compound & system & method & remark & result \\
\hline
the gas-phase reaction Ru(Me-amd)2 + H2O → Ru(OH)(Me-amd) + HMe-amd & Me-amd: N,N'-dimethylacetamidinato & r2SCAN-D4//PBE0-D3(BJ) & not checked against measurements & molar enthalpy of reaction, Δ_rH_m, at 298 K 118.9 kJ/mol \\
NiCp2 adsorbed on Ni/Si-terminated NiSi(010) (axes b < a < c) & - & r2SCAN+rVV10//rev-vdW-DF2 & the same calculation in rev-vdW-DF2 missed its lab check on binding energies & ΔG_ads (harmonic approximation, 200 °C, 10 Pa) -0.59 eV; ΔG_ads (harmonic approximation, 300 °C, 10 Pa) -0.29 eV; ΔG_ads (harmonic approximation, 400 °C, 10 Pa) 0.01 eV \\
bare monoclinic HfO2(001) & Cl atom (bonded to 2 Hf of the surface) of reacted BCl3 (split into BCl2 (on Hf and O) and Cl (on Hf)), coverage 0.95 per nm² & HSE06 ΔSCF on r2SCAN+rVV10 geometries & its lab check passed, but had no case like this; the surface is metastable, as it has a lower form; other products may be lower & Cl 2p3/2 core-level binding energy (CLBE, from the surface's pre-adsorption vacuum level, aligned to one measured peak) 204.21 eV \\
amorphous phase of InGaZnO4 (270 K/ps quench) & O atom (bonded to 2 Ga and 1 Zn; 2.74 Å from the defect) at an O vacancy holding one H (charge -1; as H on metal; the missing O was bonded to 1 In, 1 Ga and 1 Zn; nearest metals Zn at 1.5 Å, Ga at 2.0 Å, In at 2.8 Å, In at 3.2 Å and Ga at 3.3 Å) & LAK on r2SCAN geometries & such values missed their lab check; a learned potential made the glass; it may ionize in a larger cell; metals trap two of the electrons, and in HSE06 such forms are almost never as stable as charge +1 & ¹⁷O quadrupolar coupling constant C_Q 5.68 MHz \\
bare MgO(100) surface & surface Mg atom (bonded to 5 O, and to F of the adsorbate; 0.2 Å above the adsorbate-free surface's top heavy atom) beside reacted HF (split into F (on Mg) and H (on O)), coverage 0.71 per nm² & HSE06 ΔSCF on r2SCAN+rVV10 geometries & its lab check passed, but had no case like this; other products may be lower & ΔBE(Mg 2p3/2) vs. the substrate peak 0.66 eV \\
gas-phase reaction Te(OiPr)2 + NH3 → Te(NH2)(OiPr) + iPrOH & - & PBE0-D3(BJ) & not checked against measurements; the barrier from the reactants' complex may be much higher & enthalpy of activation at 298 K (one step, relative to separated reactants) 67.4 kJ/mol; entropy of activation at 298 K and 1 bar (elementary step, from separated reactants) -155 J/(mol K) \\
S substituting for Al at the metastable form of the coincidence interface of Al-terminated θ-CuAl2(001) with Ta-terminated WC-type TaN(0001) & substituting on the most open Al site, one solute atom per 1.08 nm², matched at 3:15 surface cells, rotated by 15°, TaN strained by 0.1% and -3.7% & DFT (r2SCAN) & not checked against measurements; an idealized interface, with no sites tried inside the TaN; the clean interface may be only metastable & energy change on moving the solute from a substitutional site in bulk CuAl2 to the segregation site -0.93 eV \\
the reaction AlHI* → AlH* + I* on Al/Co-terminated CoAl(110) & - & rev-vdW-DF2 & this method missed its lab check & E_a from the adsorbed reactant 0.55 eV \\
clean Si(001)-2×1 (4-dimer supercell) & reaction SiHCl3(g) → SiHCl2* + Cl* (dissociative adsorption; the two halves go to the two atoms of one dimer) at whichever two nearby dimer atoms give the lowest path (bare Si and bare Si), 1.18 nm² cell & r2SCAN+rVV10 & - & R(Si-Si) in the transition-state geometry, new bond 3.05 Å; R(Cl-Si) in the transition-state geometry, new bond 2.40 Å; d(Si–Cl) at the TS (bond cleaved) 2.16 Å; lower limit of the transition-state imaginary frequency 83 1/cm \\
alpha-quartz silicon(IV) oxide & carbon–oxygen complex (C_Si–O_i), charge -1, spin 1/2, about C1 symmetry, nucleus: Si with 5 O at 1.64 to 1.84 Å, 1.64 Å from the atom with the most spin & hybrid DFT (HSE06) & this charge is never the stable one; the isotropic part lacks core polarization & ²⁹Si A-tensor principal component of least magnitude 45.0 MHz; ²⁹Si hyperfine parameter A_2 (principal values ordered by magnitude) 48.0 MHz; largest-magnitude principal value of the ²⁹Si hyperfine tensor 48.6 MHz \\
amorphous Si3N4 with surface concentrations [F] = 4.3 nm⁻² and [NH] = 4.3 nm⁻² & etch step (*N)2SiF2 + COF2(g) → (*N)SiF3 + *N(COF) (COF2 breaking the Si-N back bond; once the site has reacted with 1 HF), at the Si that starts bonded to F at 1.58, F at 1.58, N at 1.72 and N at 1.74 Å, whose 1.72 Å bond breaks, 1.16 nm² cell & r2SCAN+rVV10 & its edge-sharing tetrahedra may be unusually reactive; one patch of a glass that a learned potential made; one site of one small amorphous model; the surface is metastable, as it has a lower form & vibrational zero-point correction to the product energy with respect to the infinitely separated reactants 0.05 eV \\
rock-salt Al0.83Sc0.17N doped with 33.3 at.% Ga (cation basis) & stress-free, one quasi-random Al24Ga16Sc8N48 cell & HSE06 on r2SCAN+rVV10 geometries & not checked against measurements & valence band offset relative to the wurtzite phase (anion-aligned) 0.76 eV; CBM offset from the wurtzite phase with alignment at the anions -0.09 eV \\
gaseous PHBr2 & name: dibromophosphine & binary-encounter-Bethe (BEB) theory on Hartree-Fock orbitals with an ωB97M-V threshold & not checked against measurements & ⟨σ_ion v⟩ for Maxwellian electrons at kT_e = 2 eV 3.5e-16 m³/s; ⟨σ_ion v⟩ for Maxwellian electrons at kT_e = 3 eV 2.9e-15 m³/s; ⟨σ_ion v⟩ for Maxwellian electrons at kT_e = 5 eV 1.9e-14 m³/s; ⟨σ_ion v⟩ for Maxwellian electrons at kT_e = 10 eV 9.1e-14 m³/s \\
clean (0001) facet of Ru & reaction [C5H7N2]* + Ru(tmm)(CO)3 → [C5H7N2]Ru(tmm)(CO)2* + CO (Ru(tmm)(CO)3 = tricarbonyl(trimethylenemethane)ruthenium) at a full inhibitor layer of 1,3-dimethylimidazol-2-ylidene (bound by IMe → C5H7N2* + ½ H2; 3.8 per nm²), less one molecule per cell,, 1.57 nm² cell, gas at 10 Pa & transition-state theory on optB88-vdW//r2SCAN+rVV10 & not checked against measurements; from a constrained structure, not a true saddle; the top may be a constrained point on the way into the layer; with estimated vibrations & log10(k/s⁻¹) from the adsorbed state at 250 °C -6.5 \\
gas-phase DI process e⁻ + SnH2F → SnH2⁺ (weakly associated fragments) + F + 2e⁻ & - & PBE0-D3(BJ)//ωB97X-D3(BJ) & not checked against measurements & E_th (thermochemical, 0 K) 11.59 eV \\
aqueous conversion of [Ga(H2PO4)(OH)(H2O)4]⁺ (octahedral, singlet, ligand bound by 1 phosphoryl O, protonated at phosphoryl O ×2) to [Ga(H2PO4)(OH)(H2O)3]⁺ (trigonal bipyramidal, singlet, ligand bound by 1 phosphoryl O, protonated at phosphoryl O ×2) & balanced by liquid water; ligand, in any protonation state: phosphate & r2SCAN-D4/SMD//B3LYP-D4 with no outer waters & not checked against measurements & ΔG⦵ at 25 °C 24.4 kJ/mol \\
bare α-Al2O3(0001) & band of the Hf-Cl stretch of Cl bonded to Hf (one mode per cell) at the reacting site after the step HfCl4 → HfCl3* + Cl*, 1.4 nm² cell & DFT (PBEsol) & such values missed their lab check in r2SCAN+rVV10; the product may have lower forms; less sure, as it couples to atoms that were held & band position (harmonic approximation) 375 1/cm \\
gaseous CrOF3 & name: trifluorooxochromium & ωB97M-V//ωB97X-D3(BJ) & - & contribution of chromium 3d atomic orbitals to the molecular orbital that loses an electron on vertical ionization 60 %; contribution of fluorine 2p atomic orbitals to the molecular orbital that loses an electron on vertical ionization 28 %; contribution of oxygen 2p atomic orbitals to the molecular orbital that loses an electron on vertical ionization 6 %; contribution from outside the free atoms' occupied shells to the orbital emptied by vertical ionisation 7 %; r_rms of the orbital vacated on vertical ionisation 1.1 Å \\
the Σ17 (410)[001] symmetric tilt grain boundary in fcc Cu & - & LAK + Landauer transport & the same calculation in r2SCAN missed its lab check & resistance-area product 0.132 fΩ m²; 1 − T̄ (T̄ = mean electron transmission probability) 13.0 %; area-normalized Landauer conductance 0.9852 ×10¹⁵ S/m² \\
w-Al0.67Sc0.33N:B with B at 8.33% of cation sites & (0001) film at +1% biaxial strain, one quasi-random Al28Sc16B4N48 cell & DFT (r2SCAN) & not checked against measurements & cell length a 3.280 Å; c-axis lattice constant 4.878 Å \\
the reaction MoO(OH)Cl* → MoO(OH)* + Cl* on Mo/N-terminated β-Mo2N(001) & - & RPBE//rev-vdW-DF2 & - & E_a from the adsorbed reactant 0.12 eV \\
Hf + Pb system (two neutral atoms in free space) & lowest electronic state found, relative to the separate atoms & scalar-relativistic CCSD(T) & not checked against measurements; lacks spin-orbit coupling, which matters here & interaction energy at a separation of 1.2 Å 142.6 eV; interaction energy at a separation of 1.3 Å 95.04 eV; interaction energy at a separation of 1.4 Å 63.56 eV; interaction energy at a separation of 1.5 Å 42.38 eV; interaction energy at a separation of 1.6 Å 27.87 eV; interaction energy at a separation of 1.8 Å 11.23 eV \\
amorphous In-Ga-Zn oxide (In:Ga:Zn = 1:3:6) & O atom (bonded to 1 In and 3 Zn; 2.94 Å from the defect) at an O vacancy holding one H (charge -1; as H on metal; the missing O was bonded to 1 Ga and 3 Zn; nearest metals Zn at 1.4 Å, Zn at 1.4 Å, Zn at 1.6 Å, Zn at 3.4 Å and Zn at 3.4 Å) & DFT (r2SCAN) & not checked against measurements; a learned potential made the glass; metals trap two of the electrons, and in HSE06 such forms are almost never as stable as charge +1; without the cell's charged background, about 0.2 eV higher per unit of positive charge; with the core hole its sign may differ & initial-state chemical shift of the O 1s binding energy from its mean in the defect-free film -0.63 eV; initial-state ΔBE(O 1s) vs. the same atom without the defect 0.04 eV \\
bare AlN(10-10) surface & etch step *NH2 + *NH → *N + NH3(g) (NH3 forming from NH2 and a neighbouring NH; once the site has reacted with 3 HF), 0.93 nm² cell & ωB97M-V//r2SCAN+rVV10 & not checked against measurements; a better way to the gas may need less & E_des(product) 2.11 eV \\